Calculated properties

compound; symmetry; method; remark; enthalpy of mixing ΔH_mix from the C2/m end members AlGaO₃ and AlScO₃ [meV per atom]
monoclinic GaScAl₂O₆; Cm; SevenNet-l3i5 (machine-learned potential); doubtful: the cell and its end members may not have kept one structure; 45.43